Computed values

Task: estimate the PET-MAD-S 1.6 (machine-learned potential) result for Sn replacing Ga (Sn_Ga) in ordered In0.5Ga0.5Te in R-3m (1-in-7 replacement).
Answer: ΔE_sub 0.07 eV